Computed values

GdCoC(1 0 2) surface (No. 131) by DFT (r2SCAN) → surface energy γ 1.82 J/m2
PaC (Fm-3m) by DFT (r2SCAN) → heat of formation -0.57 eV per atom
Fe5Al6 (I4/mmm) by DFT (r2SCAN) → average volume per atom 12.3 Å3/atom
MgGeP2 (I-42d) by the relaxation of a second structure type (r²SCAN) → calculated change in the Kohn–Sham gap on adopting the α-NaFeO<sub>2</sub> structure type -1.73 eV, volume difference of the α-NaFeO<sub>2</sub>-type polymorph relative to the original structure -19.6 %